Simulation summary

InHf3F15 (space group R-3c), T/K = 600
functional: r²SCAN
lattice thermal conductivity: 1.8 W/(m K)
isotopically pure lattice thermal conductivity: 1.8 W/(m K)
lattice thermal conductivity in 100 nm grains: 1.7 W/(m K)
lattice thermal diffusivity: 0.55 mm²/s
isochoric heat capacity: 3.21 MJ/(m³ K)
heat capacity weighted anharmonic linewidth percent of frequency: 7.9

La3YO6 (space group Ia-3), T/K = 300
functional: r²SCAN
lattice thermal conductivity: 6.4 W/(m K)
isotopically pure lattice thermal conductivity: 6.4 W/(m K)
lattice thermal conductivity in 100 nm grains: 3.6 W/(m K)
lattice thermal diffusivity: 3.2 mm²/s
isochoric heat capacity: 2.02 MJ/(m³ K)
heat capacity weighted anharmonic linewidth percent of frequency: 2.1

SnSi2As4 (space group P-42m), at 300 K
functional: r²SCAN
lattice thermal conductivity (a): 14 W/(m K)
lattice thermal conductivity (b): 14 W/(m K)
lattice thermal conductivity (c): 8.8 W/(m K)

Ti3O3N2 (space group Cmcm), at 600 K
functional: r²SCAN
lattice thermal conductivity (a): 5.3 W/(m K)
lattice thermal conductivity (b): 4.3 W/(m K)
lattice thermal conductivity (c): 5.4 W/(m K)

PbSb2O6-type CaSb2O6 (space group P-31m), at 600 K
functional: r²SCAN
lattice thermal conductivity (a): 7.7 W/(m K)
lattice thermal conductivity (b): 7.7 W/(m K)
lattice thermal conductivity (c): 2.9 W/(m K)

Sr3YFeO6 (space group R-3c), T/K = 300
functional: r2SCAN+U
lattice thermal conductivity: 5.3 W/(m K)
isotopically pure lattice thermal conductivity: 5.4 W/(m K)
lattice thermal conductivity in 100 nm grains: 4.0 W/(m K)
lattice thermal diffusivity: 2.2 mm²/s
isochoric heat capacity: 2.45 MJ/(m³ K)
heat capacity weighted anharmonic linewidth percent of frequency: 2.6

Ca2LaTaO6 (space group Pc), at 300 K
functional: r²SCAN
lattice thermal conductivity (a): 1.8 W/(m K)
lattice thermal conductivity (b): 1.6 W/(m K)
lattice thermal conductivity (c): 1.8 W/(m K)

FeSeS (space group Pmn21), at 300 K
functional: r²SCAN
lattice thermal conductivity: 29 W/(m K)
isotopically pure lattice thermal conductivity: 32 W/(m K)
lattice thermal conductivity in 100 nm grains: 17 W/(m K)
lattice thermal diffusivity: 12 mm²/s
isochoric heat capacity: 2.40 MJ/(m³ K)
heat capacity weighted anharmonic linewidth percent of frequency: 0.24

Y3RuO6 (space group R-3), T/K = 600
functional: r²SCAN
lattice thermal conductivity: 3.8 W/(m K)
isotopically pure lattice thermal conductivity: 3.8 W/(m K)
lattice thermal conductivity in 100 nm grains: 2.9 W/(m K)
lattice thermal diffusivity: 1.3 mm²/s
isochoric heat capacity: 2.99 MJ/(m³ K)
heat capacity weighted anharmonic linewidth percent of frequency: 3.7

Ca3Mg2Cu2P4 (space group P-3m1), T/K = 600
functional: r²SCAN
lattice thermal conductivity (a): 3.1 W/(m K)
lattice thermal conductivity (b): 3.1 W/(m K)
lattice thermal conductivity (c): 1.9 W/(m K)

Sr3YIrO6 (space group R-3c), T/K = 600
functional: r²SCAN
lattice thermal conductivity: 2.8 W/(m K)
isotopically pure lattice thermal conductivity: 2.8 W/(m K)
lattice thermal conductivity in 100 nm grains: 2.4 W/(m K)
lattice thermal diffusivity: 1.0 mm²/s
isochoric heat capacity: 2.76 MJ/(m³ K)
heat capacity weighted anharmonic linewidth percent of frequency: 4.1

CuAl5Se8 (space group C2), T/K = 300
functional: r²SCAN
lattice thermal conductivity (a): 5.8 W/(m K)
lattice thermal conductivity (b): 6.6 W/(m K)
lattice thermal conductivity (c): 6.0 W/(m K)

BaCa5Te6 (space group C2/m), T/K = 600
functional: r2SCAN+rVV10
lattice thermal conductivity (a): 2.2 W/(m K)
lattice thermal conductivity (b): 2.0 W/(m K)
lattice thermal conductivity (c): 2.3 W/(m K)

Fe2AlB2 (space group Cmmm), at 600 K
functional: r²SCAN
remark: metallic, and in good metals electrons carry most of the heat; by PBEsol, their part is 23 W/(m K) at 300 K; the lattice part leaves out scattering by electrons, so may be too high
lattice thermal conductivity (a): 24 W/(m K)
lattice thermal conductivity (b): 13 W/(m K)
lattice thermal conductivity (c): 21 W/(m K)

Mg4ZrN4 (space group P-1), T/K = 600
functional: r²SCAN
lattice thermal conductivity (a): 3.3 W/(m K)
lattice thermal conductivity (b): 3.5 W/(m K)
lattice thermal conductivity (c): 3.2 W/(m K)

wurtz-stannite Li2CdSiS4, T/K = 600
functional: r²SCAN
lattice thermal conductivity (a): 2.7 W/(m K)
lattice thermal conductivity (b): 1.7 W/(m K)
lattice thermal conductivity (c): 2.4 W/(m K)